Computed values

Ta2O5 (tantalum pentoxide) (Pbam), under uniaxial strain of -2% in the [100] direction by DFT-r2SCAN => lattice constant a 5.529 angstrom, cell length b 12.22 angstrom, cell length c 3.563 angstrom, theoretical density 6.093 g/cc, mean nearest-neighbour distance 1.863 angstrom, shortest O–X distance (X in the first shell) 1.818 angstrom; vs experiment: unstrained Ta2O5 (β, orthorhombic): density = 8.18 g/cm³
SbF5 (antimony pentafluoride) (I4/m) by HSE06+D3 => electron effective mass m* 0.87 m_e
HfNbVTe6 (P3m1) by optB88-vdW => D(E) averaged from about 0.2 eV below to about 0.2 eV above EF 0.657 states/eV per atom, degree of spin polarisation around EF 35.44 %, maximum local spin moment 1.589 Bohr magnetons
NiAgCu6 (P2/m), P = 2.5 GPa by SevenNet-0 (machine-learned potential) => volume 12.3 Å^3/atom